PBEsol run on tetragonal InPt2Sc3 in P4/mmm finished: volume = 18.8 Å³ per atom
PBEsol run on tetragonal AlPt5Si in P4/mmm finished: volume = 14.9 Å³ per atom
vdW-DF-cx run on tetragonal Cu2SnTi in P4/mmm finished: volume = 15.1 Å³ per atom
r2SCAN run on orthorhombic AsLi4Na2Sb in Pmm2 finished: volume = 20.8 Å³ per atom
HSE06 run on TiHf2NbC2 in Pm finished: volume = 15.0 Å³ per atom
r²SCAN+rVV10 run on monoclinic Cl4In2Mg in C2/m finished: volume = 26.0 Å³ per atom
PBEsol run on Ge3Si in Pmma, -3% biaxial strain in the (010) plane finished: volume = 21.1 Å³ per atom
EAM (force field) run on orthorhombic Ag4Al3 in Immm, -2% biaxial strain in the (001) plane (remark: doubtful: it relaxed to a cell whose proportions differ from the given one's by over 8%) finished: volume = 16.5 Å³ per atom